DFT results

At the PBEsol level, NbAlP₂Cl₂ (#10) shows a lattice parameter a of 5.284 angstrom, a lattice parameter b of 3.285 angstrom, a unit-cell edge length c of 6.603 angstrom, a density of 3.837 g/cc, a nearest-neighbor distance averaged over all atoms of 2.319 angstrom and a β (conventional cell) of 107.4 deg.
According to PBE, GeSi₂N₄ (#160) has a lattice parameter a of 5.634 angstrom, a unit-cell edge length c of 13.87 angstrom, a density of 4.830 g/cc, a nearest-neighbor distance averaged over all atoms of 1.864 angstrom, a smallest first-neighbour distance of nitrogen of 1.811 angstrom and a largest N–ligand distance in the first coordination shell of 1.990 angstrom.
At the PBEsol level, Cs₂HfF₆ (caesium hexafluorohafnate) (#225) (at p = 5 GPa) shows a lattice parameter a of 8.569 angstrom, a density of 5.894 g/cc, a nearest-neighbor distance averaged over all atoms of 2.216 angstrom and a mean distance between the hafnium site and the 6 closest atoms of 1.982 angstrom.
According to PBE, VWO5 (Pmm2) (+1.5% biaxial strain in the (001) plane) has a lattice parameter a of 3.899 angstrom, a lattice parameter b of 12.48 angstrom, a unit-cell edge length c of 3.816 angstrom, a density of 5.630 g/cc, a nearest-neighbor distance averaged over all atoms of 1.843 angstrom and a smallest first-neighbour distance of vanadium of 1.640 angstrom.
According to r2SCAN, ordered Mg₀.₅Cd₀.₅Sn₀.₅Ge₀.₅O₃ (#146) has a lattice parameter a of 5.247 angstrom, a unit-cell edge length c of 13.79 angstrom, a density of 6.424 g/cc and a nearest-neighbor distance averaged over all atoms of 1.969 angstrom.
At the PBEsol level, Hg4Cr2As3I3 (Pm) (+0.75% biaxial strain in the (100) plane) shows a lattice parameter a of 7.534 angstrom, a lattice parameter b of 4.552 angstrom, a unit-cell edge length c of 10.60 angstrom, a density of 6.910 g/cc, a nearest-neighbor distance averaged over all atoms of 2.574 angstrom and a smallest first-neighbour distance of mercury of 2.512 angstrom.
According to PBE+U, MnLiKO₃ (#63) has a lattice parameter a of 5.496 angstrom, a lattice parameter b of 10.04 angstrom and a unit-cell edge length c of 5.412 angstrom.
According to PBEsol, Cr₂O₃ (chromium sesquioxide) (#167) ((0001) biaxial strain, ε = +1%) has a lattice parameter a of 4.903 angstrom, a unit-cell edge length c of 13.59 angstrom, a density of 5.352 g/cc, a nearest-neighbor distance averaged over all atoms of 1.949 angstrom, a smallest first-neighbour distance of oxygen of 1.949 angstrom and a largest O–ligand distance in the first coordination shell of 2.004 angstrom. As measured, unstrained Cr2O3 (R-3c) has a density of 5.21 g/cm³ (specific gravity). As measured, unstrained Cr2O3 (corundum, R-3c) has a = 4.958 Å (298 K).
At the PBE level, Co₆DyGe₆ (#191) shows a lattice parameter a of 5.100 angstrom and a unit-cell edge length c of 7.845 angstrom.
According to PBE, VNbTiN₃ (#156) ((112̄0) biaxial strain, ε = +0.8%) has a lattice parameter a of 2.890 angstrom, a unit-cell edge length c of 8.289 angstrom, a density of 6.515 g/cc, a nearest-neighbor distance averaged over all atoms of 2.139 angstrom, a smallest first-neighbour distance of titanium of 2.165 angstrom and a largest Ti–ligand distance in the first coordination shell of 2.174 angstrom.
According to PBE+D3(BJ), InB3N3Sb (Pmm2) (at 8 GPa) has a lattice parameter a of 2.644 angstrom, a lattice parameter b of 5.545 angstrom, a unit-cell edge length c of 7.829 angstrom, a density of 4.499 g/cc, a nearest-neighbor distance averaged over all atoms of 1.581 angstrom and a smallest first-neighbour distance of indium of 2.218 angstrom.
According to PBE+U, NaFeTaO4 (P4322) has a lattice parameter a of 6.484 angstrom and a unit-cell edge length c of 8.475 angstrom.
At the r2SCAN level, AlBP₂ (#115) shows a lattice parameter a of 3.487 angstrom, a unit-cell edge length c of 5.211 angstrom, a density of 2.615 g/cc and a nearest-neighbor distance averaged over all atoms of 2.120 angstrom.
According to PBE, Ni₂Cr₂Zr₂Si₅ (#72) has a lattice parameter a of 7.471 angstrom, a lattice parameter b of 15.97 angstrom and a unit-cell edge length c of 5.109 angstrom.
According to PBE+D3(BJ), MoTaSe₄ (#59) ((010) biaxial strain, ε = +1.5%) has a lattice parameter a of 3.403 angstrom, a lattice parameter b of 12.48 angstrom, a unit-cell edge length c of 5.907 angstrom, a density of 7.850 g/cc, a nearest-neighbor distance averaged over all atoms of 2.560 angstrom and a smallest first-neighbour distance of molybdenum of 2.555 angstrom.
According to r2SCAN, TiSiC2 (P3m1) has a lattice parameter a of 3.190 angstrom, a unit-cell edge length c of 10.62 angstrom, a density of 3.549 g/cc, a nearest-neighbor distance averaged over all atoms of 1.938 angstrom, a smallest first-neighbour distance of silicon of 1.888 angstrom and a largest Si–ligand distance in the first coordination shell of 1.937 angstrom.